Calculated properties

A Ga atom (bonded to 5 O; 3.52 Å from the defect) at an O vacancy holding one H (charge -1; as H on metal; the missing O was bonded to 1 In and 2 Ga; nearest metals Ga at 1.7 Å, In at 1.8 Å, Ga at 2.2 Å, Ga at 3.2 Å and Ga at 3.3 Å) in a-In-Ga-O (cation ratio In:Ga = 1:5) was studied in HSE06 on r2SCAN geometries (remark: such values missed their lab check; a learned potential made the glass; metals trap two of the electrons, and in HSE06 such forms are almost never as stable as charge +1), where its ⁷¹Ga quadrupolar coupling constant C_Q equals 18.0 MHz. A Ga atom (bonded to 4 O; 3.58 Å from the defect) at an O vacancy holding one H (charge +1; as H on metal; the missing O was bonded to 3 Ga; nearest metals Ga at 1.8 Å, Ga at 1.9 Å, Ga at 2.8 Å, Ga at 3.5 Å and Ga at 3.7 Å) in a-Ga-Zn-O (cation ratio Ga:Zn = 2:1) was studied in HSE06 on r2SCAN geometries (remark: such values missed their lab check; a learned potential made the glass; includes a lasting rearrangement of the glass), where its ⁷¹Ga quadrupolar coupling constant C_Q equals 16.4 MHz.